Calculated properties

Sn₂Zn₄SiGeN₈ (P1) / PBE / lattice parameter a: 5.351 Å / unit-cell edge length b: 5.658 Å / lattice parameter c: 6.593 Å / ρ: 5.920 g/cc / average nearest-neighbor distance ⟨d_NN⟩: 1.912 Å / minimum first-shell distance around Zn: 2.027 Å